Relaxed structures from a DFT study of W on Al's site in GaAl3P4 (P-43m)

They can include metastable forms and reference structures, such as a clean host or a free molecule. Learned potentials proposed many of the starting structures, and made any amorphous part.

A periodic cell (Al17Ga6P24W, atomic moments summing to 2.3 μB), relaxed in DD-RSH-CAM:
48
Lattice="-5.4726 -5.4726 5.4726 -5.4726 5.4726 5.4726 -5.4726 0 -10.9453" pbc="T T T"
P -6.85 -1.362 -9.562
P -9.584 -1.386 -6.833
P -6.924 1.374 -6.819
Al -8.172 -2.725 -5.491
Ga -10.946 -0.002 -5.463
Ga -5.468 0.007 -5.475
Al -8.25 2.748 -5.454
P -9.503 -4.091 -4.12
P -12.34 -1.383 -4.076
P -6.83 -1.371 -4.104
P -9.583 1.369 -4.084
W -10.952 -2.79 -2.732
Al -8.191 0.003 -2.749
Al -2.738 -0.002 -2.737
Al -10.948 2.736 -2.736
P -9.552 -1.384 -1.399
P -4.1 -1.372 -1.37
P -12.31 1.369 -1.387
P -6.842 1.38 -1.381
P -9.57 4.11 -1.384
Al -8.192 -2.743 -0.009
Ga -10.944 -0.002 -0.01
Ga -5.48 0 -0.002
Al -8.21 2.743 -0.011
P -9.562 -4.095 1.367
P -12.31 -1.385 1.361
P -6.851 -1.373 1.375
P -9.566 1.372 1.364
P -4.121 1.371 1.376
P -6.848 4.101 1.368
Al -10.937 -2.736 2.73
Al -5.484 -2.737 2.742
Al -13.65 -0.007 2.736
Al -8.21 0.003 2.736
Al -2.772 -0.009 2.736
Al -10.932 2.736 2.731
Al -5.49 2.736 2.74
P -6.859 -4.097 4.105
P -9.568 -1.373 4.097
P -12.299 1.37 4.097
P -6.854 1.371 4.109
P -4.12 4.101 4.103
Ga -5.478 -5.464 5.476
Al -8.228 -2.743 5.48
Ga -10.939 0 5.475
Al -8.21 2.743 5.482
P -9.578 1.381 6.853
Al -8.228 0.003 8.221
